First-principles data

formula, symmetry, theory, remark, result
GaSe(0001) [P6̄m2] grown on tetragonal SnO(001), -, r2SCAN+rVV10 with HSE06 band edges, -, valence offset (film less substrate) -1.07 eV; conduction offset (film less substrate) 0.472 eV
cubic Pt(110) on top of monoclinic LuTaO₄(010), -, r2SCAN+rVV10 with HSE06 band edges, this method failed a lab check: a barrier's change between two metals on one substrate, electron barrier 1.81 eV; hole barrier 3.90 eV
"cubic SrSe(100) deposited on tetragonal InGaSb₂(100) [zincblende (110)], coincidence cell 2", -, r2SCAN+rVV10, -, work of separation 0.452 J/m²; shortest distance across 2.82 Å; interface dipole -1.05 eV
Mg2Ti2Cu2O, I4/mmm, DFT-r2SCAN, the magnetic order is undecided, net moment 0.15 μB/atom
Zr₅Ge₃–Ge(110) interface, -, DFT-r2SCAN, -, interface energy 0.721 J/m²
P4/nmm BiOBr(001) on Pnma Sb2S3(100), -, r2SCAN+rVV10 with HSE06 band edges, -, valence offset (film less substrate) -2.01 eV; conduction offset (film less substrate) -1.00 eV
Sc5Ti6B10C6, P-3m1, r2SCAN+rVV10, -, volume 10.1 Å³/atom
"cubic LaRu₂(100) deposited on cubic ZnS(100), coincidence cell 2", -, r2SCAN+rVV10, -, shortest distance across 2.37 Å; interface dipole -3.58 eV